Computed values

At the r2SCAN meta-GGA level, a neutral Al vacancy (next to 4 Al, 4 Cu and 4 Mn) in Mn3CuAl4 (space group P4/mmm) (32-atom cell) shows a mean radial shift ⟨Δr⟩ of the defect's first neighbours (negative if inward) of -0.043 Å and a maximum change in position of a host atom of 0.100 Å.